1. Cd4K2Cs2AsP3 (Cm), at 1 gigapascals: HSE06 average volume per atom 30.1 Å3/atom